Calculated properties

PBEsol ΔSCF on r²SCAN+rVV10 geometries predicts that an F atom (bonded to 2 Hf of the surface) of reacted F2 (split into 2 × F (on Hf)) on clean (001) face of HfO2 in the monoclinic phase (coverage 0.95 per nm²) (remark: its lab check passed, but had no case like this; the surface is metastable, as it has a lower form; other products may be lower) has a binding energy Eb of the fluorine 1s level with respect to the vacuum level of the surface without adsorbates (calibrated to one measured line) of 691.05 eV.